compound, case, method, remark, result
single-layer HfSe2 stacked on polar single-layer Al2Se3 with the α-In2Se3 structure, "1×1 on 1×1 cells, the polar layer strained to fit, the polar layer's dipole towards HfSe2, which lies on its fourfold side", rev-vdW-DF2, "not checked against measurements; rough, as the gap is nearly or fully closed", theoretical band gap E_g 0.00 eV
Ruddlesden-Popper Ba4Ti3O10, "(001) film at -2% biaxial strain, space group Fmm2", DD-PBE0 on r2SCAN+rVV10 geometries, not checked against measurements, theoretical band gap E_g 3.33 eV
Zn/Sn co-substituted wurtzite GaN with cation-site fractions of 16.7% Zn and 16.7% Sn, "stress-free, one quasi-random Ga32Zn8Sn8N48 cell, lowest unconstrained path found for polarization reversal in 48 formula units", HSE06 on r2SCAN+rVV10 geometries, -, theoretical band gap E_g (at the transition state) 1.48 eV
untwisted (0°) GaS bilayer with AbbA BccB interlayer registry, "under a vertical pressure of 4 GPa, sites lettered from the bottom, anions in capitals", rev-vdW-DF2 with spin-orbit coupling, not checked against measurements, theoretical band gap E_g 1.79 eV
Pca2₁ ZrO2 with 12.5% Ti on the cation sites, "(001) film at +2% biaxial strain, one quasi-random Zr28Ti4O64 cell, uniform polarization reversal with the polar and spacer layers swapping roles", HSE06 on r2SCAN+rVV10 geometries, -, theoretical band gap E_g (at the transition state) 4.73 eV
"AlN, layered hexagonal, buckling suppressed by constraint, cation-site dopants Zn (16.7%) and Si (16.7%)", "clamped to the wurtzite phase's (0001) plane at -3% biaxial strain, one quasi-random Al32Zn8Si8N48 cell", HSE06 on r2SCAN+rVV10 geometries, this method missed its lab check, theoretical band gap E_g (counting any defect levels) 3.40 eV
tetragonal (P42/nmc) ZrO2 with La on 3.12% of the cation sites and V on 3.12% of the cation sites, "stress-free, one quasi-random Zr30LaVO64 cell", HSE06 on r2SCAN+rVV10 geometries, not checked against measurements, theoretical band gap E_g (counting any defect levels) 4.13 eV
antipolar orthorhombic (Pbca) Hf0.5Zr0.5O2 with Si on 6.25% of cation sites and uncompensated O vacancies on 1.56% of O sites, "stress-free, one quasi-random Hf15Zr15Si2O63 cell", LDA, not checked against measurements, theoretical band gap E_g (counting any defect levels) 1.26 eV
Ruddlesden-Popper-type Sr5Ti4O13 with zirconium substituting for 1 of the titanium atoms in 2 formula units, "stress-free, space group C2", r2SCAN+rVV10, not checked against measurements, theoretical band gap E_g 2.23 eV
AbC BcA-stacked parallel bilayer of CdI2-structured ZnBr2 on HfSe2, "sites lettered from the bottom, anions in capitals, strained to a common lattice", HSE06 on r2SCAN+rVV10 geometries, not checked against measurements, theoretical band gap E_g 1.24 eV
polar Pca2₁ phase of Hf0.5Zr0.5O2 with 6.25 cat.% Tm and compensating vacancies on 1.56% of O sites, "stress-free, one quasi-random Hf15Zr15Tm2O63 cell, lowest unconstrained path found for polarization reversal in 32 formula units", HSE06 on r2SCAN+rVV10 geometries, 4f levels left out, theoretical band gap E_g (at the transition state) 5.39 eV
polar Pca2₁ phase of ZrO2 with 6.25 cat.% La and compensating vacancies on 1.56% of O sites, "(001) film at 0% biaxial strain, one quasi-random Zr30La2O63 cell, lowest unconstrained path found for polarization reversal in 32 formula units", HSE06 on r2SCAN+rVV10 geometries, -, theoretical band gap E_g (at the transition state) 5.35 eV
antipolar Pbca-ZrO2 with 6.25% of the host cations replaced by gallium and 1.56% of the oxygen sites left vacant to compensate, "clamped to the polar phase's (001) plane at -2% biaxial strain, in its own lowest orientation, one quasi-random Zr30Ga2O63 cell", GGA-PBEsol, not checked against measurements, theoretical band gap E_g (counting any defect levels) 3.53 eV
"AlN, layered hexagonal, buckling suppressed by constraint, cation-site dopants Ca (4.17%) and Sn (4.17%)", "stress-free, one quasi-random Al44Ca2Sn2N48 cell", HSE06 on r2SCAN+rVV10 geometries, this method missed its lab check, theoretical band gap E_g (counting any defect levels) 3.84 eV
8-formula-unit BaTiO3 perovskite supercell with 1 Y substituted for Ba and 1 Al for Ti, "one quasi-random cell, stress-free, space group Cm", HSE06 on r2SCAN+rVV10 geometries, not checked against measurements, theoretical band gap E_g 3.63 eV
NaCl-type SrO with 2 Mg substituted for Sr per 16 formula units, "one quasi-random cell, stress-free, space group Cm", DD-PBE0 on r2SCAN+rVV10 geometries, not checked against measurements, theoretical band gap E_g 5.79 eV
bilayer of GaSe-type In2SeTe (Se-In-In-Te from the bottom) in AbbA BccB stacking, "sites lettered from the bottom, anions in capitals", HSE06 on r2SCAN+rVV10 geometries, not checked against measurements, theoretical band gap E_g 1.52 eV
perovskite KTaO3, "(110) film at 0% biaxial strain, space group Pm-3m", HSE06 on r2SCAN+rVV10 geometries, not checked against measurements, theoretical band gap E_g 3.58 eV
tetragonal P42/nmc phase of Hf0.5Zr0.5O2 with 1.56% of the O sublattice left vacant without charge compensation, "clamped to the polar phase's (111) plane at -2% biaxial strain, in its own lowest orientation, one quasi-random Hf16Zr16O63 cell", r²SCAN, "not checked against measurements; the tetragonal cell is distorted, and is tetragonal only on average", theoretical band gap E_g (counting any defect levels) 1.60 eV
"layered hexagonal ZnO, held flat, with Ga substituted on 8.33% of cation sites and 4.17% of cation sites left vacant for charge compensation", "stress-free, one quasi-random Zn42Ga4O48 cell", HSE06 on r2SCAN+rVV10 geometries, this method missed its lab check, theoretical band gap E_g (counting any defect levels) 2.65 eV
"sphalerite-structure Al0.75Sc0.25N:(Mg,Hf) with 2.08 at.% Mg and 2.08 at.% Hf relative to all cations", "stress-free, one quasi-random Al34Sc12HfMgN48 cell", LDA, the same calculation in HSE06 missed its lab check, theoretical band gap E_g (counting any defect levels) 2.56 eV
polar orthorhombic (Pca21) Hf0.5Zr0.5O2 with Ca on 6.25% of the cation sites and Ta on 12.5% of the cation sites, "stress-free, one quasi-random Hf13Zr13Ta4Ca2O64 cell, uniform polarization reversal with the polar and spacer layers swapping roles", HSE06 on r2SCAN+rVV10 geometries, -, theoretical band gap E_g (at the transition state) 5.01 eV
wurtzite Al0.67Sc0.33N with P on 2.08% of the anion sites, "stress-free, one quasi-random Al32Sc16PN47 cell, lowest unconstrained path found for polarization reversal in 48 formula units", HSE06 on r2SCAN+rVV10 geometries, -, theoretical band gap E_g (at the transition state) 3.65 eV
polar orthorhombic (Pca21) Hf0.5Zr0.5O2 with Ti on 12.5% of the cation sites, "(111) film at +2% biaxial strain, one quasi-random Hf14Zr14Ti4O64 cell, uniform polarization reversal with oxygen crossing the cation planes, through Pbcm", HSE06 on r2SCAN+rVV10 geometries, -, theoretical band gap E_g (at the transition state) 4.51 eV
tetragonal (P42/nmc) Hf0.5Zr0.5O2 with Ag on 6.25% of the cation sites and compensating vacancies on 4.69% of the O sites, "stress-free, one quasi-random Hf15Zr15Ag2O61 cell", HSE06, "not checked against measurements; the tetragonal cell is distorted, and is tetragonal only on average", theoretical band gap E_g (counting any defect levels) 4.76 eV
5-layer stack of InSe in AbbA BccB AbbA CaaC AbbA stacking, "sites lettered from the bottom, anions in capitals", HSE06 on r2SCAN+rVV10 geometries, not checked against measurements, theoretical band gap E_g 1.43 eV
aluminum- and hydrogen-doped tetragonal HfO2 (space group P42/nmc) with Al on 6.25% of the cation sites and H on 3.12% of the anion sites, "stress-free, one quasi-random Hf30Al2O62H2 cell", HSE06 on r2SCAN+rVV10 geometries, not checked against measurements, theoretical band gap E_g (counting any defect levels) 6.15 eV
"freestanding ZrO2 membrane with (001) faces and 6 cation layers, derived from the polar oIII polymorph (Pca2_1)", "polar axis c, 1×2 cell, with 1 × (O²⁻ added on the positive face and O²⁻ taken off on the negative face) per 53 Å² cell", HSE06 on r2SCAN+rVV10 geometries, not checked against measurements; it may have no barrier to the lower form; only metastable; the k-mesh can miss a band edge, theoretical band gap E_g (counting any surface states) 4.95 eV
rutile TiO2 with 1 Sr for Ti and 2 Ta for Ti in 16 formula units, "lowest arrangement found, stress-free, space group P1", DD-PBE0 on r2SCAN+rVV10 geometries, not checked against measurements; the rutile cell can't hold a distortion that may lower it, theoretical band gap E_g 3.21 eV
"charge-compensated Be-doped HfO2, space group Pbcn (No. 60), 3.12% cation-site doping, 1.56% of O sites vacant", "clamped to the polar phase's (111) plane at +2% biaxial strain, in its own lowest orientation, one quasi-random Hf31BeO63 cell", HSE06 on r2SCAN+rVV10 geometries, not checked against measurements, theoretical band gap E_g (counting any defect levels) 5.91 eV
cation-codoped polar orthorhombic HfO2 containing Ba (3.12% of cation sites) and Ta (6.25% of cation sites), "stress-free, one quasi-random Hf29Ta2BaO64 cell, uniform polarization reversal with the polar and spacer layers swapping roles", HSE06 on r2SCAN+rVV10 geometries, -, theoretical band gap E_g (at the transition state) 5.55 eV
perovskite SrZrO3 with 4 Hf for Zr in 8 formula units, "one quasi-random cell, stress-free, space group P-1", GGA-PBEsol, not checked against measurements, theoretical band gap E_g 3.94 eV